Calculations on a neutral Si interstitial in SnSi3Ge4 (space group P-43m) (32-atom cell) with MS2 yield a calculated maximum bandgap in the neighbourhood of the Fermi energy of 0.356 eV and a calculated energy gap between occupied and unoccupied states of 0.000 eV. With PET-OMat-S (machine-learned potential), we obtain for ordered TiGe0.5Si1.5(100) surface (space group C2) (6.3 Å film) a surface energy per unit area of 1.7 J m-2. With rev-vdW-DF2, we obtain for MnInPCl (space group R3m) a net spin moment of 0.7 μB per atom. With PBE, we obtain for MoFeAs2(100) surface (space group Pmn2_1) (8.4 Å film) a DOS within ~0.2 eV of E_F of 0.811 states/eV per atom, a spin polarization near E_F of -32.87 % and a maximum local spin moment of 2.269 Bohr magnetons. Calculations on AlGa2NAs2(100) surface (space group Imm2) (3.7 Å film) with PBE yield a calculated band gap E_g of 0.5 eV. Calculations on spinel Ni2GeO4 with PBEsol (remark: doubtful) yield a maximum local spin moment of 0.001 Bohr magnetons. When it is measured, the ordered moment is 2.2 μB (cubic, for Ni, 4.2 K). Calculations on a substitutional aluminum impurity at the silicon site (next to 2 Ge, 1 Pd and 5 Pt) in PdPt3GeSi3 (space group Pm) (16.7% Al) with LDA yield a DOS within ~0.4 eV of E_F of 0.242 states/eV per atom. Calculations on an atomically thin sheet of SnPbI6 (space group R3) (2 layers) with LDA yield a cleavage energy of 0.2 J m-2. Calculations on D019 Fe3Ge(0001) surface (8.3 Å film) with LDA yield a DOS within ~0.2 eV of E_F of 1.036 states/eV per atom, a spin polarization near E_F of -17.38 % and a maximum local spin moment of 2.101 Bohr magnetons. With LDA, we obtain for a (100) slab of SnMg (about 11 Å thick (on the ordered crystal's own axes), with Ca for the outermost Mg) a calculated band gap E_g of 0.0 eV. Calculations on Sb2S3 (space group C2/m) with HSE06@PBE yield a calculated smallest valence-to-conduction band gap at the same k-point of 1.420 eV. Experiment gives Sb2S3 (Pnma) a smallest direct gap of 1.72 eV (single crystal, direct, optical absorption). Calculations on a neutral silicon vacancy defect (site 1 of 2) in PdPtSi2 (space group P2_1/m) (32-atom cell, from the pure elements) with SCAN (remark: doubtful: it includes the strain energy of another functional's geometry) yield a formation enthalpy of 0.9 eV. With r²SCAN, we obtain for Si3C (space group R3m) a formation energy per atom of 0.3 eV per atom. Calculations on beta-Ge3N4(0001) surface (space group P6_3/m) (7.8 Å film) with WC (remark: doubtful: it includes the strain energy of another functional's geometry) yield a surface energy per unit area of 2.0 J m-2. Calculations on ordered W0.5Mo0.5(010) surface (space group Imma) (6.7 Å film) with PBE (remark: doubtful) yield a DOS within ~0.2 eV of E_F of 0.908 states/eV per atom. Calculations on a (10-10) slab of GaAs (about 10 Å thick, with Sb for the outermost As) with PBEsol yield an IP of 4.2 eV.